crystal, space group, theory, remark, enthalpy of mixing ΔH_mix from the Imma end members WSnS4 and WTiS4 [meV/atom]
SnTiW2S8, C2/m, r2SCAN, doubtful: the cell and its end members may not have kept one structure, -7.353